Simulation summary

- antiferrodistortive strontium titanate, titanium vacancy, charge -1, spin 1/2, about C1 symmetry, nucleus: Sr with 12 O at 2.49 to 2.90 Å, 2.49 Å from the atom with the most spin: hybrid DFT (HSE06) (remark: this charge is never the stable one; the state is in doubt; some of the distortion may be the host's own) quadrupole coupling eQVzz/h of ⁸⁷Sr 22.9 MHz, field-gradient asymmetry η 0.68, net spin on the atom (in its Voronoi cell) -0.001 electrons, net d spin on the atom (in its PAW sphere) -0.001 electrons
- gas-phase reaction SiH3Me + NH3 → SiH3(NH2) + CH4: transition-state theory on ωB97M-V//PBE0-D3(BJ) (remark: not checked against measurements; the barrier from the reactants' complex may be much higher) log10 of the rate per molecule in s⁻¹ under 100 Pa of the co-reactant (200 °C) -19.8, log10 of the rate per molecule in s⁻¹ under 100 Pa of the co-reactant (300 °C) -15.8, log10 of the rate per molecule in s⁻¹ under 100 Pa of the co-reactant (400 °C) -13.0
- I(ads) on Al₃Sc(111), Al/Sc-terminated: detailed balance with unit sticking on rev-vdW-DF2 (remark: this method missed its lab check on binding energies) log10 of the desorption rate constant in s⁻¹ (200 °C) -18.3, log10 of the desorption rate constant in s⁻¹ (300 °C) -12.7, log10 of the desorption rate constant in s⁻¹ (400 °C) -8.8
- amorphous In-Ga-Zn-O (In:Ga:Zn = 1:1:2), O atom (bonded to 1 In, 1 Ga and 2 Zn; 3.90 Å from the defect) at an O vacancy holding one H (charge -1; as H on metal; the missing O was bonded to 1 Ga and 2 Zn; nearest metals Zn at 1.6 Å, Zn at 1.9 Å, Ga at 2.0 Å, Zn at 2.9 Å and Ga at 3.3 Å): DFT (r2SCAN) (remark: not checked against measurements; a learned potential made the glass; it may ionize in a larger cell; metals trap two of the electrons, and in HSE06 such forms are almost never as stable as charge +1; without the cell's charged background, about 0.2 eV higher per unit of positive charge; with the core hole its sign may differ) initial-state O 1s binding-energy shift (relative to its element's mean in the defect-free film) 0.01 eV, initial-state O 1s binding-energy shift (relative to the same atom without the defect) 0.12 eV
- bare monoclinic HfO2(-111), ligand transfer O* + SO2Cl2 → O-SO2Cl* + Cl*, which hands Cl to a top Hf atom (originally bonded to 6 O), 1.31 nm² cell: r2SCAN+rVV10 (remark: not checked against measurements) adsorption energy before reaction (negative if bound) -1.01 eV
- epitaxial Pt strained to the in-plane lattice of V(110): r2SCAN+rVV10 (remark: this method missed its lab check on wetting; the program warned about an electronic state; the slab's magnetism may be an artefact) energy per atom to add monolayer 1 from the unstrained bulk metal (negative if it wets) -1.13 eV, energy per atom to add monolayer 3 from the unstrained bulk metal 0.34 eV, change in surface energy from the first monolayer, against the bulk metal -2.89 J/m², binding energy per atom of the first monolayer against free atoms (positive if bound) 7.24 eV
- reaction Ru(acac)3* → Ru(CH3C(O)CHC(CH2)O)(acac)2* + H* on Ru(0001) precovered with 5.0 O per nm², 1.59 nm² cell, acac: acetylacetonate: rev-vdW-DF2 (remark: this method missed its lab check on clean surfaces' barriers; any barrier to entering the layer is left out) energy of the transition state relative to the gas-phase reactant -2.49 eV
- gas-phase ligand exchange Pt(CH3)2(cod) + BH3 → PtH(CH3)(cod) + BH2CH3, cod: 1,5-cyclooctadiene: transition-state theory with Eckart tunneling on r2SCAN-D4//ωB97X-D3(BJ) (remark: not checked against measurements; overstated, as the saddle lies below the reactants) log10 of the rate constant in cm³ molecule⁻¹ s⁻¹ (100 °C, high-pressure limit) -11.7, log10 of the rate constant in cm³ molecule⁻¹ s⁻¹ (200 °C, high-pressure limit) -12.1, log10 of the rate constant in cm³ molecule⁻¹ s⁻¹ (300 °C, high-pressure limit) -12.4, log10 of the rate constant in cm³ molecule⁻¹ s⁻¹ (400 °C, high-pressure limit) -12.5